{"compound": "HfSnPt2S8", "space_group": "C2/m", "system": "on the lattice of HfSnPt2Se8", "method": "LDA", "calculated band gap [eV]": 0.00}
{"compound": "HgGa4P4Te", "space_group": "R3m", "method": "MS0", "cell volume per atom [Å³ per atom]": 22.6}
{"compound": "Nb2O5", "space_group": "P-1", "system": "under an applied pressure of 12 GPa", "method": "r2SCAN+rVV10", "electron effective mass [m₀]": 1.37, "measured": "Nb2O5 (phase not stated) at ambient pressure: electron mass 3 m_e (density-of-states)"}
{"compound": "NbOBr3", "space_group": "Aem2", "method": "HSE06+D3", "calculated lowest direct bandgap [eV]": 3.142, "orientationally averaged effective hole mass (harmonic average) [m₀]": 2.782}
{"compound": "Hf3AlN2", "space_group": "Immm", "method": "SOGGA", "N(E) within ~0.2 eV of E_F [states/eV per atom]": 0.294}
{"compound": "Ge2BiSbTe5", "space_group": "P1", "method": "r²SCAN", "E_form [eV/atom]": -0.08}
{"compound": "Sn4WC5", "space_group": "P3m1", "method": "r2SCAN+rVV10", "N(E) within ~0.2 eV of E_F [states/eV per atom]": 0.216}
{"compound": "InS", "space_group": "Pnnm", "method": "PBEsol", "remark": "doubtful: it relaxed to a cell whose proportions differ from the given one's by over 8%", "orientationally averaged effective hole mass (harmonic average) [m₀]": 0.314}
{"compound": "Nb2CdO6", "space_group": "C2/m", "system": "(001)-plane biaxial strain: -3.6%", "method": "LDA", "cell volume per atom [Å³ per atom]": 12.4}
{"compound": "Ca3BaSe4", "space_group": "I4/mmm", "method": "PBEsol+D3", "remark": "doubtful: it includes the strain energy of another functional's geometry", "energy relative to the P4/mmm ordering [meV per atom]": 4.343}
{"compound": "BeMnSe2", "space_group": "P-4m2", "system": "two-up, one-down spin sequence", "method": "HSE06", "calculated band gap [eV]": 2.50}
{"compound": "In3CuAg8", "space_group": "P3m1", "method": "SevenNet-0 (machine-learned potential)", "remark": "without LO-TO splitting", "highest phonon wavenumber at q = 0 (without LO–TO splitting) [cm-1]": 186}